r2SCAN gives BiWSbO6 (space group C2) a hole effective mass at 5 degrees from the direction perpendicular to the ab plane of 1.5 mₑ, a hole effective mass mh* at 5° from [100] of 3.8 mₑ and a b-axis hole effective mass of 4.6 mₑ.
r2SCAN predicts that the potassium sodium iron hydride KNa3FeH6 (space group R-3m, no. 166) has a hole effective mass along the c axis of 4.6 mₑ.
r2SCAN predicts that Li2ZnPdF8 (space group Cmmm) has a hole mass along the a-axis of 1.2 mₑ, a hole effective mass along the c axis of 3.3 mₑ and a b-axis hole effective mass of 26 mₑ.
r²SCAN+rVV10 gives KGdBeSe3 (space group Cmcm) a hole mass along the a-axis of 0.28 mₑ, a b-axis hole effective mass of 3.2 mₑ and a hole effective mass along the c axis of 18 mₑ.
r2SCAN gives the copper chromium hafnium sulfide CuCrHfS4 (space group Imma, no. 74) a b-axis hole effective mass of 0.72 mₑ, a hole effective mass along the c axis of 0.90 mₑ and a hole mass along the a-axis of 0.90 mₑ.
r²SCAN+rVV10 predicts that C3H16F7N (space group P63) has a hole effective mass along the c axis of 3.2 mₑ.
r2SCAN gives PtSe (space group P42/m) an ab-plane hole mass of 0.71 mₑ and a hole effective mass along the c axis of 2.5 mₑ.
r2SCAN predicts that the lithium niobium oxide Li3Nb7O19 (space group P6_3/m, no. 176) has an ab-plane hole mass of 2.0 mₑ and a hole effective mass along the c axis of 24 mₑ.
r²SCAN+rVV10 predicts that C16H14Cu2I2S2 (space group P-1, no. 2) has a m*h (16° off [1−10]) of 17 mₑ and a m*h (30° off [110]) of 25 mₑ.
r2SCAN predicts that the sodium chromium tin sulfide Na2Cr2SnS6 (space group C2/m, no. 12) has a b-axis hole effective mass of 1.8 mₑ, a hole mass along the a-axis of 2.0 mₑ and a hole effective mass perpendicular to the ab plane of 20 mₑ.
r2SCAN predicts that LiP4N7 (space group Pmn2_1, no. 31) has a hole effective mass along the c axis of 1.7 mₑ, a b-axis hole effective mass of 8.3 mₑ and a hole mass along the a-axis of 11 mₑ.
r2SCAN predicts that zinc silicate (Zn2SiO4) (space group I-42m, no. 121) has an ab-plane hole mass of 2.2 mₑ and a hole effective mass along the c axis of 1.6 mₑ.